compound	space group	case	functional	electron affinity [eV]
(110)-oriented SnSiO₄ surface	No. 20	15.4 Å thick	PBEsol	5.72
(112̄0)-oriented GaAlP₂ surface	No. 156	5.8 Å thick	LDA	4.83
(101̄1)-oriented corundum-type indium sulphide surface	-	8.2 Å thick	PBE	5.28
Cd2AsCl	P3m1	(11-20) surface, 6.6 Å film	HSE06	3.91
indium monotelluride	No. 194	nanosheet, 1 layer thick	LDA	4.00
SrCd₂Sb₂	-	(112̄0) slab, thickness of about 9 Å, with substitution of the outermost Sb by As	HSE06	2.97
(112̄0)-oriented wurtzite magnesium telluride surface	-	16.0 Å thick	r2SCAN	2.91
(100)-oriented Pb₄SnSeTe₄ surface	No. 44	4.6 Å thick	revPBE	3.24
WMoO4	Cm	sheet, 1 layer	PBE+D3(BJ)	5.40
argutite (germanium oxide)	-	(101) face, 4.8 Å thick	HSE06@PBE	5.02
titanium(IV) sulfide	No. 194	nanosheet, 2-layer slab	LDA	6.39
(110)-oriented rock-salt magnesium selenide surface	No. 225	9.7 Å thick	LAK	3.66